1L-GaS/hafnium nitride (100) was studied in r²SCAN+rVV10 with HSE06 band edges (remark: the sheet didn't stay whole; this method failed a lab check: a barrier's change between two contacts, against spectra), where its Schottky barrier Φn equals 0.501 eV and its Schottky barrier Φp equals 2.77 eV.